Calculated properties

the Al(CH3)I2* → Al(CH3)I* + I* step on the (001) face of Al/Cu-terminated η2-CuAl, indexed with b < c < a was studied in rev-vdW-DF2 (remark: this method puts whole depositions too far uphill), where its reaction energy for separately adsorbed reactants and products equals 0.12 eV.
Within rev-vdW-DF2, the reaction IrCp(CO)* → Ir(Cp)* + CO* on Ir(100) (remark: this method puts whole depositions too far uphill; an adsorbate's ring lies on the surface, and has nearly left its metal) is found to have a reaction energy for separately adsorbed reactants and products of -0.32 eV.
Within rev-vdW-DF2, the surface reaction HCOOH* → HCOO* + H* over Ru(0001) at a chd coverage of 1.3 per nm² (1.59 nm² cell, chd: 1,3-cyclohexadiene) (remark: not checked against measurements; the search may have missed a lower arrangement of the layer) is found to have a reaction energy for separately adsorbed reactants and products of -1.20 eV.
Within RPBE//rev-vdW-DF2, the reaction ZrF4* → ZrF3* + F* on Si-terminated ZrSi2(021) (axes c < a < b) (remark: this method puts whole depositions too far uphill) is found to have a reaction energy for separately adsorbed reactants and products of -0.32 eV.
Within rev-vdW-DF2, HCOOH(ads) → COOH(ads) + H(ads) on Rh(111) at a PF3 precoverage of 3.0 nm⁻² (in-plane cell area 1.01 nm²) (remark: not checked against measurements) is found to have a reaction energy for separately adsorbed reactants and products of -0.57 eV.
Within RPBE//rev-vdW-DF2, the reaction CH3NC(CH3)NCH2* → CH3CNCH3* + CH2N* on Al-terminated Ni2Al3(10-11) (remark: not checked against measurements) is found to have a reaction energy for separately adsorbed reactants and products of 0.03 eV.
Within optB88-vdW//rev-vdW-DF2, the surface step CoH(PF3)4* + H* → Co(PF3)4* + H2* on the Co/Si-terminated (110) face of CoSi2 (remark: this method puts whole depositions too far uphill) is found to have a reaction energy for separately adsorbed reactants and products of 0.40 eV.
Within HSE06-D3(BJ)//r2SCAN+rVV10 with a ωB97M-V cluster correction, the reaction I* + H* → HI(g) (recombinative desorption) at two bonded surface atoms (Si-I and Ge-H) on (110)-oriented Si with an otherwise H-saturated surface (in-plane supercell area of 1.25 nm²) (remark: not checked against measurements) is found to have a reaction energy to the separated products of 2.86 eV, an E_adsorbed products − E_reactants, before desorption of 2.70 eV and an energy required to desorb the gaseous product of 0.17 eV.
Within r2SCAN+rVV10, the reaction GeH2(g) → GeH2* (addition to dangling bonds; the Ge atom bridges the two sites) at the two atoms of one dimer (bare Ge and bare Ge) on otherwise Cl-passivated Ge(001)-2×1 surface (A = 2.56 nm² per surface cell) (remark: not checked against measurements) is found to have a product energy referenced to the separated reactants of -2.80 eV.
Within r2SCAN on r2SCAN+rVV10 geometries, the reaction Ga-O + H2S → Ga-SH + H-O of one molecule with one Ga-O bond in amorphous Ga2O3 (at one 1.91 Å bond picked for a low transition state, with the attacked Ga bonded to 5 O, and the leaving O to 3 Ga at angles of 120° and 121° to the bond) (remark: the same calculation in r2SCAN+rVV10 missed its lab check on reaction energies; a learned potential made the glass; other bonds change too; the search is unsure in glasses with a metal; the attacked bond doesn't fully break) is found to have a ΔE_r with respect to the isolated gas molecule and the empty glass host (exothermic if < 0) of 0.85 eV.
SiClN(CH3)2* dissociation to SiN(CH3)2* and Cl* on NiSi(010) with mixed Ni/Si termination (indexed with b < a < c) was studied in optB88-vdW//rev-vdW-DF2 (remark: not checked against measurements), where its reaction energy for separately adsorbed reactants and products equals 0.12 eV.
Within rev-vdW-DF2, CH3C(C)C(C)CH3(ads) → CH3C(C)C(C)CH2(ads) + H(ads) on RuAl(110) with mixed Al/Ru termination (remark: not checked against measurements) is found to have a reaction energy for separately adsorbed reactants and products of 0.17 eV.